At the unimolecular rate theory on ωB97M-V//PBE0-D3(BJ) level, gaseous cyclo[C(CH2CH3)(SiI3)CHCHCHCH] (p = 10 Pa, p(N2) = 100 Pa) (remark: this method missed its lab check on main-group rates; faster routes may be missing) shows a log10 of an upper bound on the total one-step unimolecular decomposition rate in s⁻¹ (100 °C) of -17.3, a log10 of an upper bound on the total one-step unimolecular decomposition rate in s⁻¹ (200 °C) of -9.2, a log10 of an upper bound on the total one-step unimolecular decomposition rate in s⁻¹ (300 °C) of -4.0, a log10 of an upper bound on the total one-step unimolecular decomposition rate in s⁻¹ (400 °C) of -0.3 and a temperature at which an upper bound on the total one-step unimolecular decomposition rate reaches 0.01 s⁻¹ of 350 °C.